Calculated properties

Q: What does r2SCAN meta-GGA give for Hf substituting for Ta (next to 2 Ta and 6 W) in Ta3W13 (Amm2) (1 in 6)?
A: The average DOS within approximately ±0.4 eV of the Fermi level is 0.373 states/eV per atom.

Task: estimate the DFT-LDA result for a W-for-Ti substitution (site 2 of 2) in rhombohedral ZrTi4N2 (R-3m) (1 in 16).
Answer: average DOS within approximately ±0.4 eV of the Fermi level 0.899 states/eV per atom